{"compound": "PtAl₃", "space_group": "Pnma", "system": "(010) face, slab thickness = 11.5 Å", "method": "DFT-PBEsol", "electron work function [eV]": 3.9}
{"compound": "BaZnAl2", "space_group": "R-3m", "system": "(11-20) surface, 6.5 Å film", "method": "DFT-r2SCAN", "electron work function [eV]": 3.1}
{"compound": "NiTi", "space_group": "Pnma", "system": "(010) surface, 6.1 Å film", "method": "mBEEF", "electron work function [eV]": 4.3}
{"compound": "Ru₃CuAl₈", "space_group": "Immm", "system": "(010) face, slab thickness = 4.2 Å", "method": "r2SCAN+SOC", "electron work function [eV]": 3.7}
{"compound": "MnNi5", "space_group": "P-62m", "system": "(10-10) surface, 14.8 Å film", "method": "optB88-vdW", "electron work function [eV]": 4.2}
{"compound": "Rh3Si", "space_group": "I4/mcm", "system": "(101) surface, 10.8 Å film", "method": "DFT-r2SCAN", "electron work function [eV]": 4.9}
{"compound": "CmPd₃", "space_group": "Pm3̄m", "system": "(111) face, slab thickness = 4.7 Å", "method": "DFT-PBEsol", "remark": "not the ground state", "electron work function [eV]": 4.0}
{"compound": "TaNb₂W₂Mo", "system": "film, in (100) orientation,, ~10 Å thick, indexed on the ordered crystal's axes", "method": "DFT-r2SCAN", "electron work function [eV]": 3.9}
{"compound": "Ni5Al", "system": "(010) film, about 11 Å thick ({110} on the underlying cubic axes), with Pt for the outermost Ni", "method": "DFT-r2SCAN", "remark": "doubtful", "electron work function [eV]": 5.1}
{"compound": "MnHfSb₂", "space_group": "P3̄m1", "system": "(101̄0) face, slab thickness = 10.3 Å", "method": "DFT-HSE06", "electron work function [eV]": 4.8}
{"compound": "Fe₃Al₂Si", "space_group": "P6₃/mmc", "system": "(101̄0) face, slab thickness = 8.3 Å", "method": "r2SCAN+rVV10", "electron work function [eV]": 4.6}
{"compound": "Sc4IrCu2In", "space_group": "R-3m", "system": "(11-20) surface, 4.6 Å film", "method": "DFT-HSE06", "electron work function [eV]": 3.4}
{"compound": "Pt2B", "system": "(010) film, about 8 Å thick, with Pd for the outermost Pt", "method": "DFT (LDA)", "electron work function [eV]": 4.9}
{"compound": "ThFe₂Ge₂", "space_group": "I4/mmm", "system": "(101) face, slab thickness = 7.5 Å", "method": "HSE03", "remark": "doubtful: the cells may differ in a second way, such as a distortion that only some of them made, so their differences needn't come from the stated change", "electron work function [eV]": 4.5}
{"compound": "Zr₆N₂O", "space_group": "Pnnm", "system": "(001) face, slab thickness = 19.5 Å", "method": "vdW-DF2", "electron work function [eV]": 3.5}
{"compound": "RhPd₄Zn₅", "space_group": "P4/mmm", "system": "(101) face, slab thickness = 11.9 Å", "method": "BEEF-vdW", "electron work function [eV]": 4.5}
{"compound": "NbV₂Ga₂", "system": "film, in (001) orientation,, film thickness ca. 10 Å, Miller indices {110} in the underlying tetragonal lattice, Ti substitution at the outermost V positions", "method": "DFT-PBEsol", "electron work function [eV]": 3.1}
{"compound": "CoPd", "system": "film, in (101̄0) orientation,, t_film ≈ 9 Å, surface ∥ parent {211}_cubic", "method": "DFT-HSE06", "electron work function [eV]": 4.6}
{"compound": "Nb₈Sn", "space_group": "I4/mmm", "system": "(100) face, slab thickness = 9.8 Å", "method": "DFT-r2SCAN", "electron work function [eV]": 3.8}
{"compound": "Ti₄C₂AsP", "space_group": "P6̄m2", "system": "(112̄0) face, slab thickness = 6.3 Å", "method": "DFT (LDA)", "electron work function [eV]": 4.2}
{"compound": "ScRhPtIn", "space_group": "I-4m2", "system": "(100) surface, 6.4 Å film", "method": "HSE12s", "electron work function [eV]": 3.9}
{"compound": "HfTa₂Ge₂", "space_group": "P4/mbm", "system": "(100) face, slab thickness = 3.5 Å", "method": "DFT (LDA)", "electron work function [eV]": 4.8}
{"compound": "PtAgCu₂", "space_group": "I4/mmm", "system": "(100) face, slab thickness = 4.0 Å", "method": "DFT-HSE06", "electron work function [eV]": 4.5}
{"compound": "alpha-WP₂", "system": "(010) face, slab thickness = 6.3 Å", "method": "DFT-PBEsol", "electron work function [eV]": 4.9}